Calculated properties

r²SCAN+rVV10 predicts that an unsupported 6-cation-layer ZrO$_{2}$ (111) slab cleaved from the monoclinic P21/c phase (clean surfaces, 1 substitutional Si for Zr in a 49 Å² lateral cell, dopants in the outermost cation layer) (remark: not checked against measurements) has an average effective coordination number (ECN) of silicon atoms of 3.9, an average Si bond length of 1.644 Å, an average Bader effective charge of Si of 3.19 e and an average change in bond vectors far from the dopants of 0.02 Å.